DFT results

At the LAK on r²SCAN geometries level, an O atom (bonded to 2 Ga and 1 Zn; 3.45 Å from the defect) at an O vacancy holding one H (charge +1; as H on metal; the missing O was bonded to 2 In, 1 Ga and 1 Zn; nearest metals Ga at 1.8 Å, In at 2.2 Å, In at 2.3 Å, Zn at 2.4 Å and In at 3.6 Å) in amorphous InGaZnO4 (cooled at 270 K/ps) (remark: such values missed their lab check; a learned potential made the glass) shows a C_Q(¹⁷O) of 5.01 MHz.